Computed values

monoclinic hafnium oxide [P21/c], Hf-site Be, net spin 1 μB at charge -1 and 0 μB at charge -2 by HISS (remark: it has rearranged away from the named sites; one charge is never the lowest (negative U); the host also self-traps holes; such barriers missed their lab check, and real ones can be far lower) → non-radiative hole-capture barrier by Marcus theory, starting from charge state -2 0.00 eV